Calculated properties

When the (100) surface of Pb2SeTe in P4/nmm (8.9 Å film) is calculated with LDA, the VBM depth below vacuum is 4.7 eV.
When Ni$_{8}$Al in I4/mmm, No. 139 is calculated with PBEsol, the bulk modulus K is 219 GPa.
We ran MACE-MPA-0 (machine-learned potential) on rutile-type IrO$_{2}$ and found that its formation enthalpy is -0.9 eV/atom. As measured, it has a formation enthalpy of -241.5 kJ/mol (298 K).
When the (100) YOs$_{2}$Si$_{2}$ surface in I4/mmm, No. 139 (4.1 Å thick film) is calculated with HSE06, the calculated energy gap is 0.0 eV.